Simulation summary

a single HF molecule on freestanding monolayer h-BN with a pore formed by removing one N atom and its three neighbors and replacing the 6 edge atoms with O (in the van der Waals well) was studied in r2SCAN+rVV10, where its d(COM–sheet mid-plane) equals 2.03 Å, its lateral center-of-mass offset from the defect center equals 0.88 Å, its angle between the line from the molecule's F to its H and the normal that points away from the sheet equals 160 degrees, its sum of the net atomic Bader charges in the molecule equals -0.03 e, its distance between the closest pair of molecule H and sheet O atoms equals 2.04 Å and its F-H bond length in the molecule equals 0.942 Å.